{"formula": "B1 MgO", "case": "Li(Mg)-Sc(Mg) associate, charge 0, atom: Li with 6 O at 2.09 to 2.24 Å, part of the defect", "xc": "PBEsol ΔSCF on r2SCAN geometries", "remark": "such values missed their lab check, which had only other elements", "Li 1s BE shift referenced to the lithium-on-magnesium defect with charge -1 [eV]": 0.44}
{"formula": "wurtzite GaN", "sg": "P6_3mc", "case": "Mg(Ga)-Li(i) associate, charge 0, atom: Li with 3 N at 1.94 to 2.00 Å, 1 Mg at 2.30 Å and 5 Ga at 2.32 to 2.46 Å, part of the defect", "xc": "r2SCAN ΔSCF", "remark": "such values missed their lab check, which had only other elements", "Li 1s BE shift referenced to the lithium-on-gallium defect with charge -2 [eV]": 3.51, "initial-state contribution to the Li 1s core-level shift relative to substitutional Li on the Ga site in charge state -2 [eV]": 3.95, "final-state relaxation contribution to the Li 1s BE shift (reference: Li on the Ga sublattice at charge -2) [eV]": -0.44}
{"formula": "beta-Ga2O3", "sg": "C2/m", "case": "Li on Ga's site next to Ti on Ga's site, charge -1, on the Ga site with 6 O at 1.94 to 2.07 Å, atom: Li with 6 O at 1.96 to 2.33 Å, part of the defect", "xc": "r2SCAN ΔSCF", "remark": "such values missed their lab check, which had only other elements", "Li 1s BE shift referenced to the lithium-on-gallium defect with charge -2 [eV]": 0.64, "initial-state contribution to the Li 1s core-level shift relative to substitutional Li on the Ga site in charge state -2 [eV]": 0.64, "final-state relaxation contribution to the Li 1s BE shift (reference: Li on the Ga sublattice at charge -2) [eV]": 0.00}
{"formula": "wurtzite AlN", "sg": "P6_3mc", "case": "Li(Al)-Sc(Al) associate, charge -2, atom: Li with 4 N at 2.00 to 2.06 Å, part of the defect", "xc": "PBEsol ΔSCF on r2SCAN geometries", "remark": "such values missed their lab check, which had only other elements", "Li 1s BE shift referenced to the lithium-on-aluminum defect with charge -2 [eV]": 0.07}
{"formula": "monoclinic HfO2", "case": "Al(Hf)-Li(i) associate, charge 0, atom: Li with 5 O at 1.89 to 2.07 Å, 1 Al at 2.37 Å and 1 Hf at 2.72 Å, part of the defect", "xc": "PBEsol ΔSCF on r2SCAN geometries", "remark": "such values missed their lab check, which had only other elements", "Li 1s BE shift referenced to the lithium-on-hafnium defect with charge -3 [eV]": 0.42}